Computed values

Crystal, Space group, Case, Theory, DOS within ~0.2 eV of EF [states/eV per atom], Fermi-surface average of vF [10⁵ m/s]
cubic PbGe (lead germanide), F4̄3m, -, RPBE, 0.213, 7.530
ScCl, R-3m, on the lattice of YCl, DFT-r2SCAN, 1.325, 1.349